Simulation summary

NaSc2AuO4 (C2/m), -1.6% [100] uniaxial strain
functional: DFT (PBE)
energy difference ΔE with respect to the unstrained lattice: 1.982 meV/atom
applied uniaxial stress (σ > 0 for tension): -2.474 GPa

TiSiC2 (P6_3mc), +3% biaxial strain parallel to (0001)
functional: DFT (PBE)
energy difference ΔE with respect to the unstrained lattice: 20.36 meV/atom
average in-plane stress (σ_xx + σ_yy)/2 (tensile > 0): 9.028 GPa